PET-OMat-S (machine-learned potential) gives hexagonal Mo6BaKTe6 (space group P-6) a mean atomic volume of 27 Å³/atom.
PBEsol gives a (010) slab of Al2Ga3NP4 (thickness t ≈ 8 Å (ordered-cell indices)) a VBM depth below vacuum of 5.6 eV.
HSE06 gives the (0001) surface of Ni2AgIn2 (space group P-3m1) (10.4 Å film) a density of states N(E) averaged over approximately EF ± 0.2 eV of 0.415 states/eV per atom.
PBEsol+DMFT gives monoclinic Ni2Co8Fe3 (space group C2/m) a theoretical band gap of 0.0 eV.
vdW-DF-cx gives Zn_i× in triclinic Ga3Zn8Sr3 (space group P-1) (28-site supercell) a density of states N(E) averaged over approximately EF ± 0.4 eV of 0.392 states/eV per atom.
r2SCAN+SOC predicts that the (11-20) facet of rhombohedral BiYLaTe (space group R3m) (slab thickness = 9.0 Å) has a density of states N(E) averaged over approximately EF ± 0.2 eV of 0.584 states/eV per atom.
PBEsol predicts that C_H in a sheet of LuHCl (sublattice concentration 1/8) has a substitution energy E_sub of 2.1 eV.
HSEsol gives the (101) facet of tetragonal Ga4V2Hf (space group I4/mmm) (slab thickness = 8.0 Å) a density of states N(E) averaged over approximately EF ± 0.2 eV of 0.494 states/eV per atom.
r2SCAN predicts that monoclinic MoNb2HfC4 (space group C2/m) has a minimum nearest-neighbour distance of 2.196 Å.
r2SCAN+rVV10+SOC gives Zn substituting for Al (next to 3 As and 1 P) in Ga5Al3P6As2 (space group Cm) (1 in 6) a theoretical largest Eg near the Fermi energy of 1.527 eV and a theoretical electronic gap between occupied and empty levels of 0.000 eV.
PBEsol gives V_Pd× (site 3 of 4) in tetragonal Pd9MnCa2 (space group P4/mmm) (24-atom supercell, elemental reference states) a formation energy E_f of 1.2 eV.
HSE06 predicts that V_Ni× (site 2 of 3) in rhombohedral Ni9LaMg2 (space group R-3m) (36-site supercell) (remark: doubtful: the cells may be in different spin or electronic states, so their differences needn't come from the stated change) has a density of states N(E) averaged over approximately EF ± 0.4 eV of 0.298 states/eV per atom, a near-EF spin polarization of -8.34 %, a total spin magnetic moment of the cell of 14.62 μ_B and a largest single-site spin moment (m_max) of 0.894 μ_B.
HSE06 predicts that W_Mo in tetragonal Ni2Ru2Mo (space group I4mm) (sublattice concentration 1/5) has a substitution energy E_sub of 0.1 eV.
MACE-MPA-0 (machine-learned potential) gives V_Cu× in triclinic CuAg2PO4 (space group P1) (32-atom supercell, elemental reference states) a formation energy E_f of 0.3 eV.
SOGGA predicts that rhombohedral Al12Ni3CuNb8 (space group R-3m) has a theoretical band gap of 0.0 eV.
HISS+SOC gives the (101) facet of tetragonal Sn3La4Sr2O2 (space group I4/mmm) (slab thickness = 9.7 Å) a VBM depth below vacuum of 2.6 eV.
PBEsol predicts that Si substituting for C (site 2 of 2) in Zr5C4N (space group C2/m) (1 in 12) has a substitution energy E_sub of 2.4 eV.
PET-OMAD-S (machine-learned potential) gives the (010) surface of Mg2AgInSe4 (space group Cm) (10.6 Å film) a surface energy γ of 0.4 J/m².
mBEEF gives orthorhombic Ga2AlInSbAs3 (space group Pmm2) an E_mix (ref. InAl3SbAs3 and InGa3SbAs3, both Pmm2) of 9.256 meV atom⁻¹.
HSE06 gives Si_Al (site 1 of 5) in trigonal Al5ScN6 (space group P3m1) (sublattice concentration 1/20) a substitution energy E_sub of 1.9 eV.
r2SCAN predicts that the (110) facet of monoclinic Sn2Au2PdSb2 (space group C2/m) (slab thickness = 7.9 Å) has a surface energy γ of 0.6 J/m².
revTPSS predicts that pyrite-type PtN2 has a theoretical band gap of 1.5 eV.
PBEsol gives Ca2Pt2Pd2P3 (space group I-4m2) (remark: doubtful: it relaxed to a cell whose proportions differ from the given one's by over 8%) a density of states N(E) averaged over approximately EF ± 0.4 eV of 0.381 states/eV per atom.
SevenNet-0 (machine-learned potential) gives orthorhombic Ni2Co4WMo (space group Cmmm) an isotropic aggregate VS of 2.452 km s⁻¹ and a Debye characteristic temperature from elastic data of 361.1 K.
HSE06 predicts that O_N (site 2 of 4) in orthorhombic GaSc5N6 (space group Pmmm) (sublattice concentration 1/24) has a substitution energy E_sub of -2.9 eV.
PBEsol gives Bi_Te (next to 2 Cu and 2 Zr) in monoclinic ZrCu2Te3 (space group C2/m) (sublattice concentration 1/12) (remark: doubtful: it relaxed to a cell whose proportions differ from the given one's by over 8%) a density of states N(E) averaged over approximately EF ± 0.4 eV of 0.254 states/eV per atom.
PET-OMat-S (machine-learned potential) gives rhombohedral B5PAs3Sb (space group R3m) a mean atomic volume of 14 Å³/atom.
r2SCAN predicts that Y_Bi in zircon-type VBiO4 (sublattice concentration 1/6) has a substitution energy E_sub of -7.0 eV.
HSE06 predicts that In_Ti× (next to 2 Hf, 4 In and 6 Ti) in monoclinic In3Ti4Hf2 (space group C2/m) (27-atom supercell, elemental reference states) (remark: doubtful: it includes the strain energy of another functional's geometry) has a formation energy E_f of -0.1 eV.
PBEsol predicts that C_As (site 5 of 5) in orthorhombic In8PAs7 (space group Pmm2) (sublattice concentration 1/14) has a theoretical electronic gap between occupied and empty levels of 0.000 eV.
optB88-vdW gives Ge substituting for Al (next to 6 Al, 2 Pt and 6 Rh) in Rh5PtAl6 (space group C2/m) (1 in 18) a density of states N(E) averaged over approximately EF ± 0.4 eV of 0.323 states/eV per atom.
r2SCAN gives Lu substituting for Y (15-fold site) in Y5Si3 (space group P63/mcm) (1 in 20) a density of states N(E) averaged over approximately EF ± 0.4 eV of 0.557 states/eV per atom.